First-principles data

ordered W$_{0.5}$Mo$_{0.5}$C (P$\bar{6}$m2, No. 187)
functional: PET-MAD-S 1.6 (machine-learned potential)
volume: 10 Å³/atom

MgPb (R-3m)
functional: r2SCAN
volume: 26 Å³/atom

ordered MgSn$_{0.5}$Si$_{0.5}$N$_{2}$ (I$\bar{4}$, No. 82)
functional: PBE
volume: 12 Å³/atom

IrTiO$_{4}$ (I$\bar{4}$m2, No. 119)
functional: PBE
volume: 12 Å³/atom